La3AgSnSe7 in P63, hexagonal by r2SCAN+rVV10 and r2SCAN (remark: signs depend on the cell's orientation) → piezoelectric strain coefficient (d14) 1.9 pC/N, piezoelectric strain coefficient (d15) 5.6 pC/N, piezoelectric strain coefficient (d31) 10.2 pC/N, piezoelectric strain coefficient (d33) -20.4 pC/N
kuksite (Pb3Zn3(TeO6)(PO4)2) by r²SCAN (remark: signs depend on the cell's orientation) → Pockels coefficient (r11) 8.59 pm/V, Pockels coefficient (r41) 0.76 pm/V
BaCa3Si10O6N12 in P1, triclinic, conduction-band electrons by HSE06 with spin–orbit coupling → Seebeck coefficient at 300 K (doping 1e+18 per cm³) -476 μV/K, Seebeck coefficient at 300 K (doping 1e+19 per cm³) -282 μV/K, Seebeck coefficient at 300 K (doping 1e+20 per cm³) -112 μV/K, Seebeck coefficient at 300 K (doping 1e+21 per cm³) -16 μV/K
Bi4As2S3 in P-3m1, trigonal by r2SCAN with spin–orbit coupling (remark: The undoped crystal's own electrons and holes change the coefficient by 10 μV/K or more up to 10¹⁹ per cm³ at 300 K, up to 10²⁰ at 600 K and up to 10²⁰ at 900 K, and the second set's often at heavier doping and lower temperature too. Those values hang on the gap, and on giving electrons and holes the same relaxation time. r2SCAN usually makes a gap too narrow. HSE06 gives these bands a gap of 0.10 eV) → undoped conductivity over relaxation time (a, 300 K) 1.5 ×10¹⁸ per Ω m s, undoped conductivity over relaxation time (a, 600 K) 4.7 ×10¹⁸ per Ω m s, undoped conductivity over relaxation time (a, 900 K) 8.6 ×10¹⁸ per Ω m s, undoped conductivity over relaxation time (c, 300 K) 0.11 ×10¹⁸ per Ω m s, undoped conductivity over relaxation time (c, 600 K) 0.62 ×10¹⁸ per Ω m s, undoped conductivity over relaxation time (c, 900 K) 1.4 ×10¹⁸ per Ω m s
Rh3InSnSe2 in R-3m, rhombohedral, conduction-band electrons by r2SCAN with spin–orbit coupling (remark: The undoped crystal's own electrons and holes change the coefficient by 10 μV/K or more up to 10²¹ per cm³ at 300 K, up to 10²¹ at 600 K and up to 10²¹ at 900 K, and the second set's often at heavier doping and lower temperature too. Those values hang on the overlap, and on giving electrons and holes the same relaxation time. r2SCAN can close a real gap. HSE06 gives these bands no gap) → highest power factor over relaxation time (300 K) 4.7 ×10¹⁰ W/(m K² s), highest power factor over relaxation time (600 K) 12 ×10¹⁰ W/(m K² s), highest power factor over relaxation time (900 K) 11 ×10¹⁰ W/(m K² s)
GeSiO4 in P3121, trigonal, at 600 K by r²SCAN → median speed (heat carriers along the best direction) 2.7 km/s, median lifetime (heat carriers along the best direction) 6.3 ps
MgInGaF6 in P312, trigonal by r²SCAN → refractive indices for light polarised (across c) 1.556, refractive indices for light polarised (along c) 1.568
Ba2BiInTe5 in Cmc21, orthorhombic by r2SCAN+rVV10 → nearest neighbours (In–Te) 2.76 Å, nearest neighbours (Bi–Te) 2.95 Å, nearest neighbours (Ba–Te) 3.48 Å
Rb6AlSb3 in P21/m, monoclinic by r2SCAN+rVV10 → rms displacement along one axis at 298 K (Rb) 0.184 Å, rms displacement along one axis at 298 K (Al) 0.134 Å, rms displacement along one axis at 298 K (Sb) 0.152 Å
BP3N6 in P21/c, monoclinic, at 600 K by r²SCAN → median free path (heat carriers) 110 nm, median speed (heat carriers) 5.9 km/s, median lifetime (heat carriers) 17 ps
PbS3 in P21/m, monoclinic by r2SCAN and r2SCAN+rVV10 → static dielectric constant 24.7
winstanleyite (TiTe3O8) by r²SCAN → strongest infrared line 305 cm-1, strongest infrared line's intensity 7001 km/mol, total infrared intensity 17573 km/mol, highest polar longitudinal frequency 804 cm-1